| Crystal | Space group | observed | Method | Result |
|---|---|---|---|---|
| CaPb | P4/mmm | formation enthalpy -28.6 kcal/mol (298 K) | DFT-r2SCAN | heat of formation -0.7 eV atom⁻¹ |
| tetragonal KPdBr4F | #124 | - | r2SCAN+rVV10 | volume per atom 27 Å^3/atom |
| orthorhombic bismuth gallium rhenium oxide Bi2GaReO8 | #38 | - | DFT-HSE06 | calculated direct band gap 4.58 eV |
| tetragonal intermetallic SrAu4Zn2 | #139 | - | r2SCAN+rVV10 | total magnetic moment per atom 0.0 μ_B/atom |